DFT results

[MACE-MPA-0+D3(BJ) (machine-learned potential)] WMoSSe3 (Pm), +1.6% uniaxial strain along [010], other dimensions held: E(ε) − E(0) = 3.233 meV per atom, uniaxial tensile stress (negative in compression) = 3.175 GPa
[SevenNet-0 (machine-learned potential)] Fe2B (I4/mcm), -2.4% biaxial strain in the (001) plane: E(ε) − E(0) = 15.15 meV per atom, mean in-plane normal stress in the tension-positive convention = -11.75 GPa
[MACE-MPA-0 (machine-learned potential)] R-phase TiNi (P3̄), uniaxially strained by +1% along [0001]: E(ε) − E(0) = 0.391 meV per atom, uniaxial tensile stress (negative in compression) = 0.924 GPa
[r²SCAN] B2 IrAl (Pm-3m), +1.5% biaxial strain in the (111) plane: E(ε) − E(0) = 8.990 meV per atom, mean in-plane normal stress in the tension-positive convention = 6.981 GPa
[PET-OMat-S (machine-learned potential)] ZnCoRhTa (F4̄3m), +1.2% (110) biaxial strain: E(ε) − E(0) = 3.756 meV per atom, mean in-plane normal stress in the tension-positive convention = 3.450 GPa
[MEAM (force field)] Ni₃Co₅ (Cmmm), uniaxially strained by +0.75% along [100]: E(ε) − E(0) = 0.363 meV per atom, uniaxial tensile stress (negative in compression) = 1.411 GPa
[rVV10] C2H8FN4O4P (Cc), -2.4% uniaxial strain along [001], other dimensions held: E(ε) − E(0) = 0.426 meV per atom, uniaxial tensile stress (negative in compression) = -0.722 GPa
[PET-MAD-S 1.6 (machine-learned potential)] Zn₅Be₂S₇ (R3m), (0001) biaxial strain, ε∥ = +3%, ε⊥ = 0: E(ε) − E(0) = 18.04 meV per atom, mean in-plane normal stress in the tension-positive convention = 4.988 GPa